1. NF3 adsorbed on bare rutile TiO2(110), coverage 0.87 per nm², intact: r2SCAN+rVV10 (remark: not checked against measurements; depends on the slab's thickness) E_slab+ads − E_slab − E_ads,free -0.50 eV
2. SiH3(NiPr2) adsorbed on bare Ru(0001), coverage 0.99 per nm², intact: r2SCAN+rVV10 (remark: this method missed its lab check; at best metastable, as a reacted form is lower in r2SCAN+rVV10) E_slab+ads − E_slab − E_ads,free -1.07 eV
3. C₂H₄ adsorbate on the Co/Si-terminated CoSi(100) slab with a pre-existing Si adlayer of 15.4 atoms nm⁻², 1.17 nm² of surface per periodic cell: RPBE//rev-vdW-DF2 (remark: the same calculation in rev-vdW-DF2 missed its lab check on clean surfaces; the surface itself rearranges) chemisorption or physisorption energy (negative if bound) -1.19 eV, E_ads − E_ads(clean surface), positive if weaker -0.50 eV
4. Al(CH3)2F adsorbed on Al/Co-terminated CoAl(110): r2SCAN+rVV10//rev-vdW-DF2 (remark: the same calculation in rev-vdW-DF2 missed its lab check; some starts fell apart, so it may be short-lived; the slab's lower magnetic state isn't used) chemisorption or physisorption energy (negative if bound) -1.38 eV, formation energy relative to Al(s), CH₄(g), HF(g) and H₂(g) -1.37 eV